Task: estimate the r²SCAN+rVV10 on rescaled rev-vdW-DF2 geometries result for Mo in place of one Si atom 1.4 Å below the Si-terminated MnP-type RhSi(011) surface (axes b < a < c) (remark: the same calculation in rev-vdW-DF2 missed its lab check on pure metals; a whole plane shifted sideways, so it may depend on the slab's size; reference state: a whole plane shifted sideways, so it may depend on the slab's size).
Answer: segregation energy (from the like site 4.2 Å deep, negative if this site is favored) -0.19 eV